interstitial H in amorphous InGaZnO4 of low density (5.53 g/cm³), 168-atom sample no. 7 by HSE06 (remark: a learned potential made the glass; the activation energy is too high, to judge by measurements) -> long-range migration enthalpy E_m from the ground-state site, q = +1 1.27 eV
V_O in amorphous Ga-Zn-O (Ga:Zn = 1:2 at. ratio), 156-atom sample no. 4 by HSE06 (remark: a learned potential made the glass; not checked against measurements) -> long-range migration enthalpy E_m from the ground-state site, q = +2 1.88 eV
an O vacancy in amorphous Ga2O3, 180-atom sample no. 8 by HSE06 (remark: a learned potential made the glass; not checked against measurements) -> long-range migration enthalpy E_m from the ground-state site, q = +2 1.36 eV
V_O in amorphous In-Ga-O (In:Ga = 3:1 at. ratio), mean over samples by DD-PBE0 (remark: a learned potential made the glass; not checked against measurements) -> long-range migration enthalpy E_m from the ground-state site, q = +2 1.45 eV
V_O in amorphous In-Zn-O (In:Zn = 1:2 at. ratio), 156-atom sample no. 4 by HSE06 (relaxed in HSE06) (remark: a learned potential made the glass; not checked against measurements) -> long-range migration enthalpy E_m from the ground-state site, q = +2 1.10 eV
a-In₂O₃:H_i, 180-atom sample no. 5 by HSE06 (relaxed in HSE06) (remark: a learned potential made the glass; the activation energy is too high, to judge by measurements) -> long-range migration enthalpy E_m from the ground-state site, q = +1 1.37 eV
an O vacancy in amorphous In-Zn oxide (In:Zn = 1:5), 150-atom sample no. 2 by HSE06 (relaxed in HSE06) (remark: a learned potential made the glass; not checked against measurements; a lower path may be missing) -> long-range migration enthalpy E_m from the ground-state site, q = +2 1.79 eV
a-In-Ga-O (In:Ga = 2:1) containing an H_i defect, 180-atom sample no. 8 by HISS (remark: a learned potential made the glass; the activation energy is too high, to judge by measurements) -> long-range migration enthalpy E_m from the ground-state site, q = +1 1.58 eV
an O vacancy in amorphous In-Ga-Zn oxide (In:Ga:Zn = 5:1:6), 162-atom sample no. 6 by r²SCAN (remark: a learned potential made the glass; not checked against measurements) -> long-range migration enthalpy E_m from the ground-state site, q = +2 0.88 eV
V_O in amorphous In-Zn-O (In:Zn = 1:3 at. ratio), 153-atom sample no. 6 by HSE06 (relaxed in HSE06) (remark: a learned potential made the glass; not checked against measurements; corrected for the glass's own relaxation) -> long-range migration enthalpy E_m from the ground-state site, q = +2 1.52 eV
V_O in amorphous Ga-Zn-O (Ga:Zn = 1:1 at. ratio), 162-atom sample no. 7 by HISS (remark: a learned potential made the glass; not checked against measurements) -> long-range migration enthalpy E_m from the ground-state site, q = +2 2.05 eV
hydrogen interstitial (H_i) in a-In-Ga-Zn-O with In:Ga:Zn = 3:1:1, 168-atom sample no. 1 by HISS (remark: a learned potential made the glass; the activation energy is too high, to judge by measurements; the highest saddle's energy is only estimated) -> long-range migration enthalpy E_m from the ground-state site, q = +1 1.40 eV
V_O defect in amorphous In-Ga-Zn oxide, In/Ga/Zn = 2/1/2, 161-atom sample no. 2 by HSE06 (remark: a learned potential made the glass; not checked against measurements) -> long-range migration enthalpy E_m from the ground-state site, q = +2 1.40 eV
a-In-Ga-O (In:Ga = 1:5) containing an H_i defect, 180-atom sample no. 5 by DD-PBE0 (remark: a learned potential made the glass; the activation energy is too high, to judge by measurements) -> long-range migration enthalpy E_m from the ground-state site, q = +1 1.48 eV
hydrogen interstitial (H_i) in a-In-Ga-Zn-O with In:Ga:Zn = 1:2:1, 171-atom sample no. 8 by r²SCAN (remark: a learned potential made the glass; the activation energy is too high, to judge by measurements) -> long-range migration enthalpy E_m from the ground-state site, q = +1 1.69 eV
a-In-Ga-O (In:Ga = 1:1) containing an H_i defect, 180-atom sample no. 4 by r²SCAN (remark: a learned potential made the glass; the activation energy is too high, to judge by measurements) -> long-range migration enthalpy E_m from the ground-state site, q = +1 1.43 eV
V_O in amorphous In-Zn-O (In:Zn = 2:1 at. ratio), 168-atom sample no. 5 by DD-PBE0 (remark: a learned potential made the glass; not checked against measurements; corrected for the glass's own relaxation) -> long-range migration enthalpy E_m from the ground-state site, q = +2 1.07 eV
interstitial H in amorphous In-Ga-Zn oxide (In:Ga:Zn = 2:3:1), 174-atom sample no. 8 by HSE06 (remark: a learned potential made the glass; the activation energy is too high, to judge by measurements) -> long-range migration enthalpy E_m from the ground-state site, q = +1 1.39 eV
V_O defect in amorphous In-Ga-Zn oxide, In/Ga/Zn = 3/2/1, mean over samples by HSE06 (remark: a learned potential made the glass; not checked against measurements) -> long-range migration enthalpy E_m from the ground-state site, q = +2 1.38 eV
hydrogen interstitial (H_i) in a-In-Ga-Zn-O with In:Ga:Zn = 1:1:2, mean over samples by HSE06 (remark: a learned potential made the glass; the activation energy is too high, to judge by measurements) -> long-range migration enthalpy E_m from the ground-state site, q = +1 1.27 eV
hydrogen interstitial (H_i) in a-In-Ga-Zn-O with In:Ga:Zn = 1:3:6, 154-atom sample no. 3 by HSE06 (remark: a learned potential made the glass; the activation energy is too high, to judge by measurements) -> long-range migration enthalpy E_m from the ground-state site, q = +1 1.27 eV
V_O defect in amorphous In-Ga-Zn oxide, In/Ga/Zn = 4/2/3, mean over samples by DD-PBE0 (remark: a learned potential made the glass; not checked against measurements) -> long-range migration enthalpy E_m from the ground-state site, q = +2 1.48 eV
interstitial H in amorphous In-Ga-Zn oxide (In:Ga:Zn = 4:1:1), 174-atom sample no. 5 by DD-PBE0 (remark: a learned potential made the glass; the activation energy is too high, to judge by measurements) -> long-range migration enthalpy E_m from the ground-state site, q = +1 1.25 eV